Ni2Te (nickel telluride) [Cmcm] | vdW-DF2 | volume: 20.5 A^3/atom
Fe2AuCo2NiGa2 [P-4m2] | r2SCAN (remark: doubtful: it relaxed to a cell whose proportions differ from the given one's by over 8%) | density of states within about 0.2 eV of the Fermi energy: 0.462 states/eV per atom | spin polarisation in the vicinity of the Fermi level: -37.36 % | arithmetic mean of the Voigt and Reuss shear moduli: 60.08 GPa | VRH Young's modulus: 160.0 GPa | elastic stiffness c11: 228.2 GPa | elastic stiffness c12: 77.80 GPa
chalcopyrite cadmium tin arsenide | PET-MAD-S 1.6 (machine-learned potential) | arithmetic mean of the Voigt and Reuss shear moduli: 21.89 GPa | VRH Young's modulus: 57.83 GPa | elastic stiffness c11: 71.94 GPa | elastic stiffness c12: 45.45 GPa | elastic stiffness c13: 44.88 GPa | elastic stiffness c33: 70.28 GPa; vs experiment: Young's modulus = 75.3 GPa
CaBi2S4 [R-3m] | r2SCAN+D3(BJ) | effective mass of electrons: 0.31 m_0
ordered Cs0.6Na0.4Cl0.6I0.2Br0.2 [I-4m2] | HSE06 | volume: 42.4 A^3/atom
sulfuric anhydride [Ama2] | HSE06+BSE | E_B of the lowest-lying direct exciton: 2.410 eV | first bright exciton energy E_X: 5.560 eV | refractive index at 589 nm including excitonic effects: 1.643
Mn3Pd4 [C2/m] | PBEsol (remark: not the ground state) | volume: 14.5 A^3/atom
C6H16B2Cl4N2 [P-1], (001) plane strained biaxially by +4.5%, remaining dimensions unchanged | r2SCAN+D3(BJ) | effective mass of electrons: 1.14 m_0
Sr-Rh-Zn compound Sr2RhZn [R3m] | r2SCAN | density of states within about 0.2 eV of the Fermi energy: 0.718 states/eV per atom | average Fermi velocity: 4.280 10⁵ m/s
IrTe6Br3 [R-3c], -0.75% uniaxial strain along [0001] | rev-vdW-DF2 | computed smallest direct gap: 1.118 eV
InB3P4 [P3m1] | GFN1-xTB (tight binding) | volume: 15.3 A^3/atom
Sn2NbSe3Te3 [P3m1] | v2-sregTM | density of states within about 0.2 eV of the Fermi energy: 0.495 states/eV per atom